First-principles data

CsCl-type ScAl, (110)-oriented surface, d_slab = 11.8 Å / r2SCAN meta-GGA / density of states within about 0.2 eV of the Fermi energy 0.523 states/eV per atom
ZrN (P63/mmc), neutral Zr vacancy, 36-atom cell / r2SCAN meta-GGA / density of states within about 0.4 eV of the Fermi energy 0.263 states/eV per atom